| Crystal | System | Functional | Remark | Transition level above valence band of Si0.75Ge0.25 (+1/-2) [eV] | Transition level below conduction band of Si0.75Ge0.25 (+1/-2) [eV] | Transition level above valence band of amorphous SiO2 (+1/-2) [eV] | Transition level below conduction band of amorphous SiO2 (+1/-2) [eV] |
|---|---|---|---|---|---|---|---|
| Ge monovacancy in the vicinity of the Si0.75Ge0.25(110)/SiO2 interface with Si0.75Ge0.25 epitaxially strained to Si | 4.6 Å inside the Si0.75Ge0.25 layer from interface no. 2, 4-fold Si coordination | HSE06 | one site in one model; the defect moves or rebonds away from this site; this method missed its lab check | 0.38 | 0.52 | 4.24 | 3.23 |